{"formula": "tetragonal Ag1 Cu2 Pt1", "sg": "I4/mmm", "case": "(100) slab, 8.0 Å thick", "xc": "r²SCAN", "mean distance to the closest neighbouring atom [Å]": 2.576, "film thickness (nucleus to nucleus) [Å]": 6.243, "minimum nearest-neighbour distance [Å]": 2.549}